Computed values

[DFT (r2SCAN)] am-InGaZnO4, Zn atom (neighbours O at 1.88, 1.91, 1.98 and 2.22 Å; nearest metal Zn at 2.93 Å; 3.91 Å from the defect) at interstitial H (charge +1; as a hydroxyl; nearest metals Zn at 2.5 Å, Ga at 2.5 Å, In at 2.6 Å, Zn at 2.6 Å and In at 2.9 Å) (remark: not checked against measurements; a learned potential made the glass; includes a lasting rearrangement of the glass; without the cell's charged background, about 0.2 eV higher per unit of positive charge; with the core hole its sign may differ): initial-state Zn 1s binding-energy shift (relative to its element's mean in the defect-free film) = -0.03 eV, initial-state Zn 1s binding-energy shift (relative to the same atom without the defect) = 0.45 eV
[DFT (r2SCAN)] amorphous 5:1:6 indium-gallium-zinc oxide, Zn atom (bonded to 4 O; 3.50 Å from the defect) at an O vacancy holding one H (charge -1; as H on metal; the missing O was bonded to 2 In and 2 Zn; nearest metals In at 1.6 Å, In at 1.9 Å, In at 2.5 Å, Zn at 2.5 Å and Zn at 2.8 Å) (remark: not checked against measurements; a learned potential made the glass; it may ionize in a larger cell; metals trap two of the electrons, and in HSE06 such forms are almost never as stable as charge +1; includes a lasting rearrangement of the glass; without the cell's charged background, about 0.2 eV higher per unit of positive charge; with the core hole its sign may differ): initial-state Zn 1s binding-energy shift (relative to its element's mean in the defect-free film) = -0.17 eV, initial-state Zn 1s binding-energy shift (relative to the same atom without the defect) = 0.02 eV
[DFT (r2SCAN)] amorphous In-Ga-Zn oxide (In:Ga:Zn = 2:1:1), Zn atom (neighbours O at 1.91, 1.95 and 2.02 Å; H at 1.72 Å; nearest metal Zn at 2.98 Å; 1.72 Å from the defect) at an O vacancy holding two H (charge +2; as one H on metal and a hydroxyl; the missing O was bonded to 1 In, 1 Ga and 2 Zn; nearest metals In at 1.8 Å, Zn at 2.0 Å, Zn at 2.2 Å, Ga at 2.4 Å and Zn at 3.6 Å) (remark: not checked against measurements; a learned potential made the glass; without the cell's charged background, about 0.2 eV higher per unit of positive charge; with the core hole its sign may differ): initial-state Zn 1s binding-energy shift (relative to its element's mean in the defect-free film) = 0.62 eV, initial-state Zn 1s binding-energy shift (relative to the same atom without the defect) = 0.56 eV
[DFT (r2SCAN)] amorphous In-Ga-Zn oxide (In:Ga:Zn = 1:1:4), Zn atom (bonded to 4 O; 3.35 Å from the defect) at an O vacancy holding one H (charge +1; as H on metal; the missing O was bonded to 1 In, 1 Ga and 1 Zn; nearest metals In at 1.8 Å, Zn at 2.5 Å, Ga at 2.6 Å, In at 3.2 Å and Zn at 3.4 Å) (remark: not checked against measurements; a learned potential made the glass; without the cell's charged background, about 0.2 eV higher per unit of positive charge; with the core hole its sign may differ): initial-state Zn 1s binding-energy shift (relative to its element's mean in the defect-free film) = 0.33 eV, initial-state Zn 1s binding-energy shift (relative to the same atom without the defect) = -0.04 eV
[DFT (r2SCAN)] amorphous indium-zinc oxide (1:3 In:Zn), Zn atom (neighbours O at 1.83, 1.84 and 2.00 Å; nearest metal Zn at 2.94 Å; 2.37 Å from the defect) at an O vacancy (charge +2; the missing O was bonded to 4 Zn; nearest metals Zn at 2.4 Å, Zn at 2.5 Å, Zn at 2.6 Å, Zn at 2.6 Å and Zn at 3.3 Å) (remark: not checked against measurements; a learned potential made the glass; includes a lasting rearrangement of the glass; without the cell's charged background, about 0.2 eV higher per unit of positive charge; with the core hole its sign may differ): initial-state Zn 1s binding-energy shift (relative to its element's mean in the defect-free film) = 0.74 eV, initial-state Zn 1s binding-energy shift (relative to the same atom without the defect) = 0.86 eV
[DFT (r2SCAN)] amorphous 5:1:3 indium-gallium-zinc oxide, Zn atom (bonded to 4 O; 3.27 Å from the defect) at an O vacancy (charge 0; the missing O was bonded to 2 In and 1 Zn; nearest metals In at 1.4 Å, In at 2.1 Å, Zn at 2.2 Å, In at 3.2 Å and Zn at 3.3 Å) (remark: not checked against measurements; a learned potential made the glass; with the core hole its sign may differ): initial-state Zn 1s binding-energy shift (relative to its element's mean in the defect-free film) = 0.25 eV, initial-state Zn 1s binding-energy shift (relative to the same atom without the defect) = 0.06 eV
[DFT (r2SCAN)] amorphous 2:1:2 indium-gallium-zinc oxide, Zn atom (bonded to 4 O; 2.29 Å from the defect) at an O vacancy (charge +2; the missing O was bonded to 1 Ga and 3 Zn; nearest metals Ga at 2.1 Å, Zn at 2.2 Å, Zn at 2.3 Å, Zn at 2.7 Å and Zn at 3.2 Å) (remark: not checked against measurements; a learned potential made the glass; includes a lasting rearrangement of the glass; without the cell's charged background, about 0.2 eV higher per unit of positive charge; with the core hole its sign may differ): initial-state Zn 1s binding-energy shift (relative to its element's mean in the defect-free film) = 0.33 eV, initial-state Zn 1s binding-energy shift (relative to the same atom without the defect) = 0.38 eV
[DFT (r2SCAN)] amorphous 3:1:2 indium-gallium-zinc oxide, Zn atom (neighbours O at 1.98, 2.00, 2.09 and 2.33 Å; H at 1.67 Å; nearest metal Ga at 2.99 Å; 1.67 Å from the defect) at an O vacancy holding one H (charge -1; as H on metal; the missing O was bonded to 2 In, 1 Ga and 1 Zn; nearest metals Ga at 1.9 Å, Zn at 1.9 Å, In at 2.1 Å, In at 2.3 Å and In at 3.7 Å) (remark: not checked against measurements; a learned potential made the glass; metals trap two of the electrons, and in HSE06 such forms are almost never as stable as charge +1; without the cell's charged background, about 0.2 eV higher per unit of positive charge; with the core hole its sign may differ): initial-state Zn 1s binding-energy shift (relative to its element's mean in the defect-free film) = 0.48 eV, initial-state Zn 1s binding-energy shift (relative to the same atom without the defect) = 0.52 eV
[DFT (r2SCAN)] amorphous 1:3:2 indium-gallium-zinc oxide, Zn atom (bonded to 5 O; to 4 O without the defect; 2.84 Å from the defect) at interstitial H (charge -1; as H on metal; nearest metals Zn at 1.6 Å, Ga at 1.8 Å, Zn at 2.8 Å, Zn at 2.9 Å and Ga at 2.9 Å) (remark: not checked against measurements; a learned potential made the glass; usually not the lowest form at this charge; without the cell's charged background, about 0.2 eV higher per unit of positive charge; with the core hole its sign may differ): initial-state Zn 1s binding-energy shift (relative to its element's mean in the defect-free film) = -0.23 eV, initial-state Zn 1s binding-energy shift (relative to the same atom without the defect) = -0.17 eV
[DFT (r2SCAN)] amorphous gallium-zinc oxide (1:2 Ga:Zn), Zn atom (bonded to 4 O; 2.93 Å from the defect) at an O vacancy (charge 0; the missing O was bonded to 2 Ga and 1 Zn; nearest metals Ga at 1.6 Å, Ga at 1.6 Å, Zn at 2.9 Å, Zn at 3.4 Å and Zn at 3.4 Å) (remark: not checked against measurements; a learned potential made the glass; includes a lasting rearrangement of the glass; with the core hole its sign may differ): initial-state Zn 1s binding-energy shift (relative to its element's mean in the defect-free film) = 0.14 eV, initial-state Zn 1s binding-energy shift (relative to the same atom without the defect) = 0.03 eV
[DFT (r2SCAN)] amorphous 1:3:6 indium-gallium-zinc oxide, Zn atom (bonded to 4 O; 3.96 Å from the defect) at an O vacancy (charge +2; the missing O was bonded to 1 In, 2 Ga and 1 Zn; nearest metals Zn at 2.3 Å, In at 2.6 Å, Ga at 2.8 Å, Ga at 2.9 Å and Ga at 3.1 Å) (remark: not checked against measurements; a learned potential made the glass; without the cell's charged background, about 0.2 eV higher per unit of positive charge; with the core hole its sign may differ): initial-state Zn 1s binding-energy shift (relative to its element's mean in the defect-free film) = -0.04 eV, initial-state Zn 1s binding-energy shift (relative to the same atom without the defect) = 0.27 eV
[DFT (r2SCAN)] amorphous In-Zn oxide (In:Zn = 1:1), Zn atom (bonded to 4 O; 2.09 Å from the defect) at an O vacancy holding one H (charge +1; as H on metal; the missing O was bonded to 2 In and 1 Zn; nearest metals In at 2.0 Å, Zn at 2.1 Å, In at 2.2 Å, In at 3.1 Å and Zn at 3.7 Å) (remark: not checked against measurements; a learned potential made the glass; without the cell's charged background, about 0.2 eV higher per unit of positive charge; with the core hole its sign may differ): initial-state Zn 1s binding-energy shift (relative to its element's mean in the defect-free film) = 0.25 eV, initial-state Zn 1s binding-energy shift (relative to the same atom without the defect) = 0.42 eV